PBEsol gives site-exchange disorder in copper dialuminide (CuAl$_2$) (space group I4/mcm, No. 140) (degree of long-range order η = 0.74, 1 for perfect order, 0 for a random alloy) a typical distance from Cu to the nearest Cu of 2.43 Å, a typical distance from Cu to the nearest Al of 2.49 Å and a typical distance from Al to the nearest Al of 2.69 Å.
B2GP-PLYP-D3(BJ)//ωB97X-D3(BJ) gives the dipolar dissociation (DD) channel e + Ta(SiCl$_3$)Cl$_4$ → Cl⁻ + [Ta(SiCl$_3$)Cl$_3$]⁺ + e (gas phase, rearranged cation) (remark: not checked against measurements) a thermochemical threshold energy at 0 K of 7.49 eV.
r2SCAN predicts that an In atom (bonded to 4 O; 3.24 Å from the defect) at interstitial H (charge +1; as a hydroxyl; nearest metals Zn at 2.5 Å, In at 2.6 Å, Zn at 2.6 Å, In at 2.8 Å and In at 3.0 Å) in amorphous InGaZnO4 of low density (4.75 g/cm³) (remark: such values missed their lab check, which had only other elements; a learned potential made the glass) has a quadrupole coupling C_Q of ¹¹⁵In of 333 MHz and a field-gradient asymmetry η of 0.26.
RPBE//rev-vdW-DF2 gives the reaction Ru(Me-amd)2(CO)2(g) + 10 H2O(g) → Ru(s) + 6 CO2(g) + 4 HCN(g) + 17 H2(g) (Me-amd: N,N'-dimethylacetamidinate) (remark: this method missed its lab check, putting depositions too far uphill) an electronic reaction energy of 9.67 eV, a reaction free energy with each gas at 1 bar (200 °C) of -2.98 eV, a reaction free energy with each gas at 1 bar (300 °C) of -4.89 eV and a reaction free energy with each gas at 1 bar (400 °C) of -6.84 eV.
r2SCAN ΔSCF on r2SCAN+rVV10 geometries predicts that a surface Mo atom (bonded to 10 Mo, and to 2 C and Mg of the adsorbate; 0.2 Å above the adsorbate-free surface's top heavy atom; one of 2 alike) beside intact adsorbed MgCp2 on bare Mo(110) (coverage 0.89 per nm²) (remark: its lab check passed, but had no case like this; partly dissociated, with a bond stretched by over 18%) has a core-level Mo 3d5/2 binding energy (from the Fermi level, calibrated to one measured line) of 227.79 eV, a core-level Mo 3d5/2 binding-energy shift (relative to the substrate's own line) of -0.11 eV, an initial-state part of the Mo 3d5/2 shift (relative to the substrate's own line) of 0.03 eV and a final-state (screening) part of the Mo 3d5/2 shift (relative to the substrate's own line) of -0.14 eV.
optB88-vdW//r2SCAN+rVV10 predicts that the reaction O-[C3H9Si]* + RuCp2 → O-Ru(C5H5)* + [C3H9Si]C5H5 (RuCp2 = bis(cyclopentadienyl)ruthenium) at a full inhibitor layer of (dimethylamino)trimethylsilane (bound by SiMe3(NMe2) + H* → SiC3H9* + C2H7N; 0.7 per nm²) on methylated a-SiO$_2$ (SiOCH model) with 2.8 Si-CH$_3$ and 1.4 OH per nm² (1.45 nm² periodic slab model) (remark: not checked against measurements; one patch of a glass that a learned potential made; the slab may have a lower form) has a reaction energy (from the separated reactants to the adsorbed products) of 2.18 eV and a reaction energy (from the separated reactants to the separated products) of 3.22 eV.
ωB97M-V//ωB97X-D3(BJ) predicts that Cl atom elimination from TeHCl upon gas-phase electron capture to leave the TeH⁻ anion (remark: not checked against measurements) has a thermochemical threshold energy at 0 K of 0.49 eV.
transition-state theory on r2SCAN+rVV10 gives the reaction Hf(NMe2)4 → Hf(NMe2)3* + NMe2* (Hf(NMe2)4 = tetrakis(dimethylamido)hafnium) at a full inhibitor layer of butylphosphonic acid (bound by BuPO3H2 → PC4H10O3* + H*; 3.8 per nm²) on bare C54 TiSi$_2$(001) surface (1.57 nm² supercell, gas pressure 10 Pa) (remark: not checked against measurements; from a constrained structure, not a true saddle; other bonds change too; the slab has a lower form; the top may be a constrained point on the way into the layer; with estimated vibrations) a log10 of the net rate per site in s⁻¹, ignoring competing reactions (150 °C) of -21.3, a log10 of the net rate per site in s⁻¹, ignoring competing reactions (250 °C) of -18.6 and a log10 of the net rate per site in s⁻¹, ignoring competing reactions (350 °C) of -16.7.
HSE06 gives a vacancy of Zr in HfZrO4 (space group Pc) (polar orthorhombic phase, Hf and Zr in alternate (001) planes, charge -1, spin 1/2, about C1 symmetry, nucleus: O with 1 O at 1.32 Å and 1 Hf at 2.39 Å, part of the defect and with the most spin) (remark: the state is in doubt) a principal ¹⁷O hyperfine value (smallest in size) of 48.9 MHz, a principal ¹⁷O hyperfine value (middle in size) of 51.8 MHz, a principal ¹⁷O hyperfine value (largest in size) of -262 MHz and a core-polarization part of the isotropic ¹⁷O hyperfine coupling of 87.0 MHz.
r2SCAN+rVV10 gives aniline adsorbed on Si(111), with one CH3 on each top Si atom (intact molecule, surface coverage 0.87 nm^-2) a shortest nonbonded distance from adsorbate C to surface H of 2.87 Å.
LAK on r2SCAN geometries gives an In atom (bonded to 5 O; 3.18 Å from the defect) at interstitial H (charge +1; as a hydroxyl; nearest metals In at 2.6 Å, In at 2.6 Å, In at 3.0 Å, In at 3.1 Å and In at 3.2 Å) in amorphous phase of In-Ga-Zn-O with 10:1:1 cation stoichiometry (remark: such values missed their lab check, which had only other elements; a learned potential made the glass; includes a lasting rearrangement of the glass) a quadrupole coupling C_Q of ¹¹⁵In of -73 MHz.
G0W0 from r2SCAN + r2SCAN+rVV10 relaxation energies predicts that Ba substituting for W (Ba$_\text{W}$) in 2H-tungsten disulfide (remark: not converged with the cell's size; not checked against measurements) has a transition level above valence band (0/-1) of 0.35 eV.
r2SCAN gives H$_\text{i}$ migration in iridium monosilicide (IrSi) (space group Pnma, No. 62) (at the highest-energy transition state for diffusion along [010], H coordinated by 2 Ir and 1 Si) a shortest H-Ir distance of 1.71 Å, a shortest H-Si distance of 1.83 Å, a distance of H from the nearest ideal Ir site of 1.52 Å and a length of H's hop of 2.17 Å.
harmonic transition-state theory on optB88-vdW//rev-vdW-DF2 predicts that the reaction Mo(N(CH3)2)* → Mo(CH3NCH2)* + H* on Si-terminated tetragonal MoSi2(112) (remark: the same calculation in rev-vdW-DF2 missed its lab check on barriers; the barrier may be too low, as DFT didn't follow the whole path) has a log10 of the forward rate constant in s⁻¹ (200 °C) of 7.3, a log10 of the forward rate constant in s⁻¹ (300 °C) of 8.2, a log10 of the forward rate constant in s⁻¹ (400 °C) of 8.9 and a log10 of the backward rate constant in s⁻¹ (300 °C, per site at unit coverages) of 5.9.
HSE06 on r2SCAN geometries predicts that a Ga atom (neighbours O at 1.86, 1.87 and 1.87 Å; H at 1.53 Å; nearest metal Ga at 2.95 Å; 1.53 Å from the defect) at an O vacancy holding one H (charge 0; as H on metal; the missing O was bonded to 3 Ga; nearest metals Ga at 1.8 Å, Ga at 2.0 Å, Ga at 2.1 Å, Ga at 3.2 Å and Ga at 3.4 Å) in amorphous Ga2O3 (remark: a learned potential made the glass; this form is never the stable one in HSE06) has a net s spin on the atom (in its PAW sphere) of 0.011 electrons, a net p spin on the atom (in its PAW sphere) of 0.014 electrons and a net d spin on the atom (in its PAW sphere) of 0.004 electrons.
r2SCAN+rVV10//rev-vdW-DF2 gives the reaction Mo(NH2)I3* → Mo(NH)I3* + H* on Mo/N-terminated β-Mo2N(001) (remark: the same calculation in rev-vdW-DF2 missed its lab check; the program warned about an electronic state; close to its periodic image, so may depend on the cell's size; may include the slab's own magnetism) an activation barrier from the adsorbed reactant of 1.47 eV.